Calculated properties

monoclinic Sc4AsSb2Bi [P2/m], point defect As_{Bi}^×, 32-atom supercell, referenced to the pure elements by DFT (PBEsol) => defect formation energy -1.39 eV
tetragonal SrRhGe2Si [I4mm], point defect V_{Rh}^×, 45-atom supercell, referenced to the pure elements by r2SCAN+SOC (remark: doubtful: it includes the strain energy of another functional's geometry) => defect formation energy 2.50 eV
hexagonal TiNbMo2N4 [P-6m2], point defect Nb_{Mo}^×, 32-atom supercell, referenced to the pure elements by hybrid DFT (HSE06) (remark: doubtful: it includes the strain energy of another functional's geometry) => defect formation energy -1.42 eV
tetragonal Ca8BiSb5 [I-4], point defect Bi_{Ca}^× (site 2 of 2), 28-atom supercell, referenced to the pure elements by DFT (r2SCAN) => defect formation energy 1.99 eV
BaCaGeS4 [P21/m], neutral Ca vacancy, 56-atom cell, from the pure elements by hybrid DFT (HSE06) (remark: doubtful: it includes the strain energy of another functional's geometry) => defect formation energy 7.83 eV
trigonal BaLaPd2As2 [P-3m1], point defect V_{La}^×, 24-atom supercell, referenced to the pure elements by hybrid DFT (HSE06) (remark: doubtful: it includes the strain energy of another functional's geometry) => defect formation energy 6.24 eV
In2Ga2P3As [Amm2], neutral P-on-In antisite, 32-atom cell, from the pure elements by DFT (r2SCAN) => defect formation energy 2.65 eV
rhombohedral Fe3Co5 [R-3m], point defect V_{Fe}^× (site 2 of 2), 32-site supercell, μ_Fe at the Fe-rich limit by DFT (r2SCAN) => defect formation energy 2.13 eV